Formula & System & Method & Remark & Result \\
\hline
CH2CHCCH adsorbed on Ru(10-15) & - & RPBE//rev-vdW-DF2 & the same calculation in rev-vdW-DF2 missed its lab check & chemisorption or physisorption energy (negative if bound) -2.79 eV; formation energy with CH$_4$(g) and H$_2$(g) as reference states 4.33 eV \\
pyridine adsorbed on Si(100)-(2×1), with one OH and one H on each dimer, and every OH on the same side of the row & coverage 0.85 per nm², intact & RPA@PBEsol//r2SCAN+rVV10 & not checked against measurements & E$_{slab}$+ads − E$_{slab}$ − E$_{ads}$,free -0.59 eV \\